Computed values

## amorphous HfSiO4, Ce on Si's site, mean over sites, Fermi level at the valence band's top, against fcc Ce and Si
DFT (r2SCAN) results
remark: the same calculation in HSE06 failed its lab check; a learned potential made the glass
formation energy (charge +1): -0.31 eV
formation energy (charge 0): -0.32 eV
formation energy (charge -1): 2.63 eV

## ZrO₂ glass, Gd_Zr center, mean over sites, Fermi level at the valence band's top, against hcp Gd and ω-Zr
DFT (r2SCAN) results
remark: the same calculation in HSE06 failed its lab check; a learned potential made the glass
formation energy (charge 0): 2.83 eV
formation energy (charge -1): 3.16 eV

## SiN₁.₃₃₃ glass, Niᵢ center, mean over sites, Fermi level at the valence band's top, against fcc Ni
DFT (r2SCAN) results
remark: the same calculation in HSE06 failed its lab check in oxides; a learned potential made the glass
formation energy (charge +3): 0.81 eV
formation energy (charge +2): -0.02 eV
formation energy (charge +1): 0.33 eV
formation energy (charge 0): 1.72 eV

## Si₄N₂O₅ glass, Pt_Si center, mean over sites, Fermi level at the valence band's top, against fcc Pt and Si
DFT (r2SCAN) results
remark: the same calculation in HSE06 failed its lab check in oxides; a learned potential made the glass
formation energy (charge +1): 8.95 eV
formation energy (charge 0): 8.79 eV
formation energy (charge -1): 10.00 eV
formation energy (charge -2): 12.74 eV

## amorphous InGaZnO4, Ta on In's site, mean over sites, Fermi level at the valence band's top, against bcc Ta and tetragonal In
DFT (r2SCAN) results
remark: the same calculation in HSE06 failed its lab check; a learned potential made the glass
formation energy (charge +2): -6.89 eV
formation energy (charge 0): -2.69 eV

## amorphous Ta2O5, interstitial F, mean over sites, Fermi level at the valence band's top, against F2 molecules
hybrid DFT (HSE06) results
remark: this method failed its lab check; a learned potential made the glass
formation energy (charge 0): -0.63 eV
formation energy (charge -1): 0.34 eV

## amorphous La2O3, Gd on La's site, mean over sites, Fermi level at the valence band's top, against hcp Gd and double hcp La
DFT (r2SCAN) results
remark: the same calculation in HSE06 failed its lab check; a learned potential made the glass
formation energy (charge +1): -0.16 eV
formation energy (charge 0): -0.07 eV
formation energy (charge -1): 3.21 eV